First-principles data

Task: estimate the RPBE on r²SCAN+rVV10 geometries result for one Mn atom on a substrate-free 1T-SnS2 single layer with an isolated S vacancy in the upper atomic plane of S (remark: the same calculation in r2SCAN+rVV10 missed its lab check; may not be converged).
Answer: energy relative to the free atom (at the transition state for passing through) -2.28 eV and energy relative to an adatom on the pristine sheet (at the transition state for passing through) 0.55 eV

Task: estimate the RPBE on r²SCAN+rVV10 geometries result for one Ca atom on a free-standing octahedral (1T) SnS2 monolayer missing one S atom from the upper face and a nearest S atom from the lower face (remark: the same calculation in r2SCAN+rVV10 missed its lab check; may not be converged).
Answer: energy relative to the free atom (at the transition state for passing through) -2.25 eV and energy relative to an adatom on the pristine sheet (at the transition state for passing through) 1.05 eV